crystal; space group; system; method; remark; result
sapphire (Al₂O₃); -; C(Al)–Si(Al) complex, charge 0, atom: C with 3 O at 1.50 Å and 1 Al at 2.10 Å, part of the defect; DFT (r2SCAN); -; ground-state Bader charge of C 0.83 e
clean Si(001)-2×1, strained by +3.0% in its plane; -; reaction N (adatom) + Si (top layer) → N (top layer) + Si (adatom) (incorporation of an adatom), 2.51 nm² cell; rev-vdW-DF2//r2SCAN+rVV10; "not checked against measurements; a bare dimer is flat rather than buckled in some state; its electronic state is in doubt; on this stretched face a flat dimer may be lower"; ΔE_inc (negative if favourable) 0.25 eV
4H-SiC; P63mc; Cl on C's site next to Ti on Si's site, 4H polytype, charge -1, spin 1, on the quasi-cubic site of C and the quasi-cubic site of Si, about Cs symmetry, nucleus: Si with 4 C at 1.81 to 1.91 Å, 3.17 Å from the atom with the most spin, mean of 4 alike; hybrid DFT (HSE06); the isotropic part lacks core polarization; "weakest principal silicon-29 hyperfine coupling -7.75 MHz; intermediate-magnitude principal value of the ²⁹Si hyperfine tensor -8.54 MHz; ²⁹Si HF tensor principal value A_ii (largest in magnitude) -9.86 MHz"
bare Cu(110); -; reaction H2 → H* + H* (dissociative adsorption), 1.08 nm² cell; RPBE//r2SCAN+rVV10; not checked against measurements; "energy of adsorption before reaction, with negative values for bound states 0.19 eV; ΔE_rxn from the separated reactants to the product -0.08 eV"
initially clean Rh(100) after adsorption of 10.5 S atoms per nm²; -; reaction H2S(g) → S(surface) + H2(g), 1.15 nm^2 surface supercell; rev-vdW-DF2//r2SCAN+rVV10; "r2SCAN+rVV10 missed its lab check; a rebuilt layer, which a real surface needn't reach; r2SCAN+rVV10's magnetism here may be an artefact"; mean reaction energy between zero coverage and this coverage -1.88 eV
amorphous multicomponent oxide with In, Ga and Zn cations in a mole ratio of 1:2:1; -; "In atom (bonded to 4 O; 3.83 Å from the defect) at an O vacancy holding one H (charge +1; as H on metal; the missing O was bonded to 1 In and 2 Ga; nearest metals Ga at 1.6 Å, Ga at 2.8 Å, In at 2.8 Å, In at 2.9 Å and Zn at 3.2 Å)"; LAK on r2SCAN geometries; "such values missed their lab check, which had only other elements; a learned potential made the glass"; ¹¹⁵In nuclear quadrupole coupling constant (C_Q) 198 MHz
α-cristobalite SiO2(101) with 4.9 single silanols per nm²; -; "band of the Si-O stretch of OH bonded to Si (mixed with the bend of OH bonded to Si; motion of the slab's own bonds; 6 modes per cell) at the reacting site before the step O-SiMe3* + Si2Cl6 → O-Si(SiCl3)Cl2* + SiMe3Cl (earlier: SiMe3(NMe2) binds at O-H and loses NMe2 as HNMe2; SiCl3 = trichlorosilyl), 1.6 nm² cell"; r2SCAN+rVV10; such values missed their lab check in r2SCAN+rVV10; "lowest harmonic frequency in the band 893 cm-1; max. harmonic freq. in the band 975 cm-1; vibrational wavenumber (harmonic, probing field normal to the surface) 925 cm-1; harmonic frequency for in-plane polarization 911 cm-1"
reaction Al(N(CH3)2)3* → Al(N(CH3)2)2* + N(CH3)2* on Al/Ni-terminated NiAl(110) precovered with 2.4 dmap per nm²; -; 1.64 nm² cell, dmap: 1-dimethylamino-2-propoxide; harmonic transition-state theory on RPBE//rev-vdW-DF2; "the surface itself rearranges; the layer rearranges into a higher form than its reference, and a lower one may exist; the layer has a lower arrangement that the search missed; may be too fast, as any rise to the separated fragments isn't counted; the reactant is unbound in this method, so this means little"; "200 °C forward rate constant, log10(k/s⁻¹) 6.0; 300 °C forward rate constant, log10(k/s⁻¹) 7.3; 400 °C forward rate constant, log10(k/s⁻¹) 8.2"
H interstitial close to the Si(001)/HfSiO₄ interface; -; 0.1 Å into the Si from interface 1, the upper (001) face of Si against HfSiO4, bonded to 1 O at charge +1, bonded to 1 Si at charge -1; HISS; "one site in one model; includes a wider rearrangement of the stack; its rebonding leaves an atom further out short of a bond; not converged with the cell's size; its depth differs with its charge; the same calculation in HSE06 missed its lab check"; effective correlation energy U (negative for negative-U behavior), charge state 0 -1.78 eV
substitutional N on an O site near the amorphous Al₂O₃/amorphous InGaZn₄O₇ interface; -; layer: amorphous Al₂O₃, distance from interface 1: 0.0 Å, bonded atoms: 2 Al + 2 Zn; TASK; "one site in one model; a metastable level in HSE06; the glass itself may hold the carrier; not converged with the cell's size; the same calculation in HSE06 missed its lab check"; ε(+1/0) − E_VBM, a-InGaZn₄O₇ 0.83 eV
(001) face of monoclinic HfO₂, reconstructed while bare and then modified by replacing O with 2 F at 8.5 per nm²; -; recoil ejection of HfF5 from the surface, 9.425 eV recoil along the outward surface normal applied to HfF₅ as a unit, bridging ligands included, 1 Hf-O, 1 Hf-F and 5 F-Hf surface bonds, Hf 1.57 Å beneath the topmost atom, 1.06 nm² supercell, T = 0 K, single MD trajectory, fragment taken as the kicked atoms with any ligands carried along, less any that detached; r2SCAN molecular dynamics; may be off, as the trajectory didn't conserve energy well; "restoring force acting on the outgoing fragment, t = 23.04 fs 5.67 eV/Å; restoring force acting on the outgoing fragment, t = 47.04 fs 3.90 eV/Å; restoring force acting on the outgoing fragment, t = 77.04 fs 2.98 eV/Å; restoring force acting on the outgoing fragment, t = 112.64 fs 3.06 eV/Å; restoring force acting on the outgoing fragment, t = 169.64 fs 2.06 eV/Å; restoring force acting on the outgoing fragment, t = 253.64 fs -1.17 eV/Å"
gas-phase dissociative ionization e⁻ + YCp2Br → YCp2 + Br⁺ + 2 e⁻; -; -; ωB97M-V//ωB97X-D3(BJ); not checked against measurements; reaction threshold energy from thermochemistry at 0 K 16.63 eV